Calculated properties

r2SCAN meta-GGA run on Ti3Mn2Fe (P4/mmm) (remark: doubtful) finished: c13 = 18.90 GPa, c33 = 160.3 GPa, c44 = 61.61 GPa, max. atomic spin moment m_s = 2.026 μB, Poisson's ratio (Hill) = 0.122, polycrystalline longitudinal elastic wave velocity v_l = 5.000 km/s
AM05 run on TlAlPAs (R3m) (remark: doubtful: it includes the strain energy of another functional's geometry) finished: formation energy = -0.10 eV/atom